DFT results

InGaZnO4 in the amorphous state, In atom (bonded to 6 O; 3.96 Å from the defect) at an O vacancy holding one H (charge -1; as H on metal; the missing O was bonded to 1 In and 3 Ga; nearest metals Ga at 2.0 Å, Ga at 2.2 Å, Ga at 2.5 Å, In at 2.5 Å and In at 2.9 Å) by LAK on r²SCAN geometries (remark: such values missed their lab check, which had only other elements; a learned potential made the glass; metals trap two of the electrons, and in HSE06 such forms are almost never as stable as charge +1) → quadrupole coupling constant C_Q of ¹¹⁵In 179 MHz